S solute atom at the [001] symmetric tilt Σ5 (210) grain boundary in face-centred cubic Cu, solute replacing Cu at 0.6 Å from the GB plane, coverage of 1 atom per 0.86 nm² / r2SCAN (remark: this method missed its lab check; the solute relaxes over 1 Å off that site) / impurity segregation energy with respect to the substitutional position in bulk Cu (negative = attractive): -0.49 eV